GaCo2Ge in No. 225 / r2SCAN+SOC / total magnetic moment per atom: 0.4 μ_B/atom
CaCo2O6 in P-31m, +2.25% uniaxial strain along [11-20], other dimensions held / DFT (r2SCAN) / total magnetic moment per atom: 0.4 μ_B/atom